DFT results

Task: estimate the PBE+D3 result for rhombohedral ordered AlAs0.5Sb0.5 in R3m (+1.6% biaxial strain in the (0001) plane).
Answer: volume per atom 27.0 Å3/atom

Task: estimate the revTPSS result for monoclinic Ba2SnRuO6 in C2/m.
Answer: magnetic moment 0.20 μB per atom

Task: estimate the DFT (PBEsol) result for trigonal Ga5AlP6 in P3m1.
Answer: volume per atom 20.2 Å3/atom

Task: estimate the SevenNet-l3i5 (machine-learned potential) result for tetragonal PNbS4 in I-4 (+2% biaxial strain in the (001) plane, other dimensions held).
Answer: lowest optical-branch frequency at the BZ center (negative for an imaginary mode) 68.38 cm-1